Calculated properties

## Hf6CO2 (P-31m)
PET-MAD-S 1.6 (machine-learned potential) results
isotropic shear modulus μ (Hill approximation): 78.62 GPa
Hill-averaged Young's modulus: 201.7 GPa
elastic constant C11: 249.0 GPa
elastic constant C12: 111.8 GPa
elastic constant C13: 98.20 GPa
elastic constant C33: 280.2 GPa

## MnCdTe2 (Cm), (001) in-plane biaxial strain of +2%
SevenNet-0 (machine-learned potential) results
V/N: 34.8 A^3/atom